According to r²SCAN+rVV10, Pna21 ZnSiN2(100) on Pmc21 AlGaN2(010) [wurtzite (10-10)] has a work of separation of 4.17 J m⁻², a shortest interfacial contact distance of 1.78 Å and an interface dipole (ID) of 0.374 eV. According to r²SCAN+rVV10 with HSE06 band edges, monolayer TiNBr stacked on monolayer CdPSe3 has a conduction band offset ΔEc (positive if lower in CdPSe3) of -1.48 eV. At the r²SCAN+rVV10 with HSE06 band edges level, R-3m TlErS2(0001) on Fm-3m CaF2(111) (remark: 4f levels left out) shows a valence band offset ΔEv (positive if lower in CaF2) of 5.70 eV and a conduction band offset ΔEc (positive if lower in CaF2) of -1.98 eV. At the HSE06+SOC level, the junction between Si and Sn0.125Ge0.875 (substrate: Si0.59375Ge0.40625(001)) shows a conduction band offset ΔEc (positive if lower in Si) of 0.504 eV, a valence band offset ΔEv (positive if lower in Sn0.125Ge0.875) of -1.09 eV and a calculated band gap of Si of 0.854 eV. At the r²SCAN+rVV10 level, bilayer Li2WSe4 (remark: this method failed a lab check: work of separation) shows a work of separation of 0.208 J m⁻². According to r²SCAN+rVV10, I4/mmm TiAl3(101) on P63/mmc LiNbO2(0001) (remark: this method failed a lab check: work of separation) has a work of separation of 0.711 J m⁻². At the r²SCAN+rVV10 level, P63mc ZnO(10-10) on C2/c ZnSiO3(110) shows a work of separation of 1.12 J m⁻², a shortest interfacial contact distance of 1.95 Å and an interface dipole (ID) of -0.936 eV. According to r²SCAN+rVV10, the Nb2CS2/1L-GaSe junction has an unrelaxed work of adhesion of 0.267 J m⁻², a vertical distance between the monolayer and the surface of 3.38 Å, a work function Φ of the contact of 5.79 eV and a change in E_vac after adding the 2D layer of -0.291 eV.